First-principles data

## K2MgGeSe4 (I-42m)
DFT-PBEsol results
CBM effective mass: 0.50 m₀